First-principles data

Calculations on perovskite SrTiO3 with 5 Sn for Ti in 8 formula units (one quasi-random cell, stress-free, space group P1, pseudocubic axes a ≤ b ≤ c, single domain at 0 K and fixed strain) with r²SCAN+rVV10 with PBEsol's Born charges and ε∞ (remark: not checked against measurements; seems to include a switch that may be irreversible; the cell is polar, so this may be a frozen ferroelectric's response; its symmetry isn't settled; omits the quantum motion that keeps real SrTiO3 non-polar) yield a dielectric constant along b between fields of ±1 MV/cm of 94.1, a change in b-axis polarization from 0 to 1 MV/cm, for the stiffer sign of the field of 2.79 μC cm⁻², an energy storage density at 1 MV/cm along b, in the stiffer direction of 1.35 J/cm³, a P(1 MV/cm) − P(0) along the softer sense of b of 13.70 μC cm⁻² and a b-axis energy storage density (ESD) at 1 MV/cm in the softer sense of 2.37 J/cm³.
With DFT (LDA), we obtain for a (001)-oriented rock-salt MgO/CaO superlattice (3 and 1 cation planes in turn, stress-free, space group P4/mmm, pseudocubic axes a ≤ b, single domain at 0 K and fixed strain) (remark: not checked against measurements; r2SCAN+rVV10 misses the rise in permittivity seen in real (Be,Mg)O films) a finite-field dielectric constant along the stacking direction between ±1 MV/cm of 13.7, a dielectric polarisation induced along the layer normal by a 1 MV cm⁻¹ field of 1.12 μC cm⁻² and a stored energy density at an out-of-plane field of 1 MV/cm of 0.56 J/cm³.
With r²SCAN+rVV10 with PBEsol's Born charges and ε∞, we obtain for rutile TiO2 with 2 Al for Ti and 1 O vacancy in 16 formula units (lowest arrangement found, (101) film at +1% biaxial strain, space group P1, the ideal rutile cell's axes, single domain at 0 K and fixed strain) (remark: this method missed its lab check; the rutile cell can't hold a distortion that may lower it; for one orientation of the dopants; seems to include a switch that may be irreversible; the cell is polar, so this may be a frozen ferroelectric's response; undoped rutile TiO2 comes out much too soft) an out-of-plane ε_r between E = −1 and +1 MV/cm of 202, an out-of-plane ΔP at 1 MV/cm (stiffer polarity) of 12.44 μC cm⁻² and an energy density ∫E dP on charging to 1 MV/cm in the stiffer of the two out-of-plane directions of 5.08 J/cm³.
Calculations on RP-phase Sr3Zr2O7 ((001) film at +2% biaxial strain, space group Cmc21, the ideal Ruddlesden-Popper cell's axes a ≤ b, single domain at 0 K and fixed strain) with DFT (LDA) (remark: not checked against measurements) yield an out-of-plane ε_r between E = −1 and +1 MV/cm of 16.9, a P(1 MV/cm) − P(0) along the film normal of 1.41 μC cm⁻² and an ESD (1 MV/cm, field normal to film) of 0.71 J/cm³.
Calculations on (Y, Ta) co-doped rutile TiO2 with 1 Y and 1 Ta on Ti sites in 16 formula units (lowest-energy configuration found, relaxed at zero stress, space group Cm, ideal rutile axes a ≤ b, single domain, clamped, 0 K) with r²SCAN+rVV10 with PBEsol's Born charges and ε∞ (remark: this method missed its lab check; the rutile cell can't hold a distortion that may lower it; functionals disagree on how polar it is; the cell is polar, so this may be a frozen ferroelectric's response; undoped rutile TiO2 comes out much too soft) yield a dielectric constant along b between fields of ±1 MV/cm of 242, a change in b-axis polarization from 0 to 1 MV/cm, for the stiffer sign of the field of 20.67 μC cm⁻², an energy storage density at 1 MV/cm along b, in the stiffer direction of 8.31 J/cm³, a P(1 MV/cm) − P(0) along the softer sense of b of 22.09 μC cm⁻² and a b-axis energy storage density (ESD) at 1 MV/cm in the softer sense of 8.69 J/cm³.
Calculations on rutile-type TiO2 with 2 substitutional Sr on the Ti sublattice and 2 vacancies on the O sublattice per 8-formula-unit cell (stress-free P1 phase, most stable arrangement tested, ideal rutile frame with a ≤ b, single-domain state at fixed strain and 0 K) with DFT (LDA) (remark: the same calculation in r2SCAN+rVV10 missed its lab check; the rutile cell is probably only metastable; the rutile cell is partly reconstructed; functionals give different forms of the rutile cell; undoped rutile TiO2 comes out much too soft) yield a c-axis relative permittivity between −1 and +1 MV/cm of 23.1, a P(1 MV/cm) − P(0) along c in the stiffer sense of 1.95 μC cm⁻², a stored energy density at 1 MV/cm along c (stiffer field polarity) of 0.97 J/cm³, an induced polarization at 1 MV/cm in the softer direction along the c axis of 1.97 μC cm⁻² and an ESD at 1 MV/cm (along c, softer polarity) of 0.98 J/cm³.
With DFT (LDA), we obtain for a (100) superlattice of rutile TiO2 and HfO2 (3 and 1 cation planes in turn, stress-free, space group P2, the ideal rutile cell's axes, single domain at 0 K and fixed strain) (remark: the same calculation in r2SCAN+rVV10 missed its lab check; the cell is polar, so this may be a frozen ferroelectric's response; undoped rutile TiO2 comes out much too soft) a finite-field dielectric constant along the stacking direction between ±1 MV/cm of 71.2, a dielectric polarisation induced along the layer normal by a 1 MV cm⁻¹ field of 6.21 μC cm⁻² and a stored energy density at an out-of-plane field of 1 MV/cm of 3.10 J/cm³.
With DFT-PBEsol, we obtain for a rutile TiO2 supercell (8 formula units) containing 1 oxygen vacancy and 1 Pb substituting for Ti (lowest-energy configuration found, relaxed at zero stress, space group Cm, ideal rutile axes a ≤ b, single domain, clamped, 0 K) (remark: the same calculation in r2SCAN+rVV10 missed its lab check; the rutile cell is partly reconstructed; the cell is polar, so this may be a frozen ferroelectric's response; undoped rutile TiO2 comes out much too soft) a c-axis relative permittivity between −1 and +1 MV/cm of 65.4, a P(1 MV/cm) − P(0) along c in the stiffer sense of 5.40 μC cm⁻², a stored energy density at 1 MV/cm along c (stiffer field polarity) of 2.61 J/cm³, an induced polarization at 1 MV/cm in the softer direction along the c axis of 6.00 μC cm⁻² and an ESD at 1 MV/cm (along c, softer polarity) of 3.02 J/cm³.
With DFT (LDA), we obtain for Si-doped SrTiO3 perovskite (1 Si replacing Ti per 8 f.u.) (unstressed R-3 cell, pseudocubic setting a ≤ b ≤ c, monodomain, constant strain, 0 K) (remark: the same calculation in r2SCAN+rVV10 missed its lab check; omits the quantum motion that keeps real SrTiO3 non-polar) a c-axis relative permittivity between −1 and +1 MV/cm of 146, a P_ind along c (E = 1 MV/cm) of 12.84 μC cm⁻² and an energy storage density at 1 MV/cm along c of 5.61 J/cm³.
With r²SCAN+rVV10 with PBEsol's Born charges and ε∞, we obtain for Ruddlesden-Popper Ba2ZrO4 ((001) film at -2% biaxial strain, space group I4/mmm, the ideal Ruddlesden-Popper cell's axes a ≤ b, single domain at 0 K and fixed strain) (remark: not checked against measurements) an out-of-plane ε_r between E = −1 and +1 MV/cm of 22.5, a P(1 MV/cm) − P(0) along the film normal of 1.90 μC cm⁻² and an ESD (1 MV/cm, field normal to film) of 0.96 J/cm³.
With r²SCAN+rVV10 with PBEsol's Born charges and ε∞, we obtain for perovskite-phase SrTiO3 with Ga occupying 1 of the Ti sites and F occupying 1 of the O sites in 4 formula units (most stable configuration found, fully relaxed, Pm symmetry, pseudocubic a ≤ b ≤ c, clamped single-domain values at 0 K) (remark: this method missed its lab check; the cell is polar, so this may be a frozen ferroelectric's response; omits the quantum motion that keeps real SrTiO3 non-polar) a large-signal permittivity along a over ±1 MV/cm of 75.2, an induced polarization along the a axis at 1 MV/cm for the stiffer field polarity of 6.42 μC cm⁻², a stored energy density ∫E dP from 0 to 1 MV/cm along a, in the stiffer sense of 3.06 J/cm³, a polarization change ΔP along a under 1 MV/cm applied in the dielectrically softer sense of 6.72 μC cm⁻² and an energy storage density at 1 MV/cm along the a axis, in the softer sense of 3.24 J/cm³.
Calculations on perovskite CaZrO3 ((111) film at 0% biaxial strain, space group P21/c, pseudocubic axes a ≤ b ≤ c, single domain at 0 K and fixed strain) with DFT (LDA) (remark: not checked against measurements) yield an out-of-plane ε_r between E = −1 and +1 MV/cm of 38.1, a P(1 MV/cm) − P(0) along the film normal of 3.29 μC cm⁻² and an ESD (1 MV/cm, field normal to film) of 1.64 J/cm³.
Calculations on TiO2 in its rutile form ((110) film strained 50% of the way to the lattice of RuO2, space group Cmm2, the ideal rutile cell's axes a ≤ b, single domain at 0 K and fixed strain) with r²SCAN+rVV10 with PBEsol's Born charges and ε∞ (remark: this method missed its lab check; functionals disagree on how polar it is; the cell is polar, so this may be a frozen ferroelectric's response; undoped rutile TiO2 comes out much too soft) yield an out-of-plane ε_r between E = −1 and +1 MV/cm of 286, a P(1 MV/cm) − P(0) along the film normal of 25.27 μC cm⁻² and an ESD (1 MV/cm, field normal to film) of 9.12 J/cm³.
With DFT-PBEsol, we obtain for rutile TiO2 with 4 Zr for Ti in 8 formula units (one quasi-random cell, stress-free, space group P1, the ideal rutile cell's axes a ≤ b, single domain at 0 K and fixed strain) (remark: the same calculation in r2SCAN+rVV10 missed its lab check; the cell is polar, so this may be a frozen ferroelectric's response; undoped rutile TiO2 comes out much too soft) a c-axis relative permittivity between −1 and +1 MV/cm of 155, a P(1 MV/cm) − P(0) along c in the stiffer sense of 10.31 μC cm⁻², a stored energy density at 1 MV/cm along c (stiffer field polarity) of 4.71 J/cm³, an induced polarization at 1 MV/cm in the softer direction along the c axis of 16.96 μC cm⁻² and an ESD at 1 MV/cm (along c, softer polarity) of 8.63 J/cm³.
With r²SCAN+rVV10 with PBEsol's Born charges and ε∞, we obtain for a rutile-type TiO2–GeO2 superlattice with (100) interfaces (alternating 5 and 1 cation planes, relaxed to zero stress, space group P2/m, ideal rutile axes, single-domain response at constant strain and 0 K) (remark: this method missed its lab check; undoped rutile TiO2 comes out much too soft) a finite-field dielectric constant along the stacking direction between ±1 MV/cm of 67.5, a dielectric polarisation induced along the layer normal by a 1 MV cm⁻¹ field of 5.89 μC cm⁻² and a stored energy density at an out-of-plane field of 1 MV/cm of 2.93 J/cm³.
Calculations on a (001)-oriented rock-salt MgO/BeO superlattice (1 and 1 cation planes in turn, stress-free, space group P21, pseudocubic axes a ≤ b, single domain at 0 K and fixed strain) with DFT-PBEsol (remark: not checked against measurements; the rock-salt cell is probably only metastable; r2SCAN+rVV10 misses the rise in permittivity seen in real (Be,Mg)O films) yield a finite-field dielectric constant along the stacking direction between ±1 MV/cm of 7.64, a dielectric polarisation induced along the layer normal by a 1 MV cm⁻¹ field of 0.59 μC cm⁻² and a stored energy density at an out-of-plane field of 1 MV/cm of 0.29 J/cm³.